Computed values

Hf4BC3 (space group Pm-3m), neutral hafnium vacancy (next to 2 B and 4 C), 32 atoms per supercell / LDA / density of states within about 0.4 eV of the Fermi level: 0.318 states/eV per atom